{"compound": "YHf2P3", "space_group": "P-3m1", "method": "DFT (r2SCAN)", "wavelength at the reflectance minimum [nm]": 600, "R at the reflectance dip [%]": 28}
{"compound": "LuAlO3", "space_group": "Cmcm", "method": "DFT (r2SCAN)", "E(VB) − E(VB−1) [eV]": 0.04}
{"compound": "Y3Sn7", "space_group": "Cmmm", "method": "DFT (r2SCAN)", "reflectivity (450 nm) [%]": 63, "reflectivity (550 nm) [%]": 62, "reflectivity (633 nm) [%]": 65, "reflectivity (650 nm) [%]": 65}
{"compound": "Ti2Pt2Cu2InAl", "space_group": "P-4m2", "method": "DFT (r2SCAN)", "absolute value of eQV_zz/h at the indium nucleus [MHz]": 40.0, "highest In NQR frequency [MHz]": 6.66, "electric field gradient Vzz at Al [×10²¹ V/m²]": 0.46, "ηQ(Al)": 0.00, "absolute value of eQV_zz/h at the aluminum nucleus [MHz]": 1.64, "highest Al NQR frequency [MHz]": 0.493}
{"compound": "ScAgAu2", "space_group": "Pmmn", "method": "DFT (r2SCAN)", "elastic constant C44 [GPa]": 49.2, "elastic constant C55 [GPa]": 24.5, "elastic constant C66 [GPa]": 39.7}
{"compound": "LaPd2In5", "space_group": "Immm", "method": "DFT (r2SCAN)", "average Bader volume per La atom [Å3]": 25.5, "average Bader volume per Pd atom [Å3]": 22.7, "average Bader volume per In atom [Å3]": 22.6}
{"compound": "In4Se", "space_group": "I4/m", "method": "r2SCAN+rVV10", "absorption cross section per unit volume of a small sphere in water from 400 to 700 nm [μm²/μm³]": 9.8, "absorption cross section per unit volume of a small sphere in water from 700 to 1350 nm [μm²/μm³]": 3.4}
{"compound": "CaThBr6", "space_group": "Pmma", "method": "r2SCAN+rVV10", "bandgap pressure coefficient αP [meV/GPa]": 92.6, "theoretical hydrostatic deformation potential of the gap (dE_g/dlnV) [eV]": -2.05, "theoretical direct-gap volume deformation potential aV [eV]": -2.05, "bulk modulus −V(∂P/∂V) [GPa]": 22.1}